{"formula": "NbSiC₂", "sg": "P6₃mc", "case": "neutral point defect V_{Nb}, 32-site supercell", "xc": "DFT (LDA)", "DOS within ~0.4 eV of E_F [states/eV per atom]": 0.284}
{"formula": "SiC", "sg": "R3m", "case": "(11-20) surface, 6.2 Å film", "experiment": "SiC (hexagonal, P63mc): mean surface energy = 3 J/m²", "xc": "revPBE", "remark": "doubtful: it includes the strain energy of another functional's geometry", "surface energy per unit area [J/m²]": 2.68}
{"formula": "WMoS4", "case": "sheet", "xc": "rSCAN", "EA [eV]": 5.97}
{"formula": "silicon(IV) oxide", "case": "(100) thin film, ≈8 Å thick, O → Se substitution at the outermost O sites", "xc": "DFT (LDA)", "calculated direct gap E_g,dir [eV]": 3.870}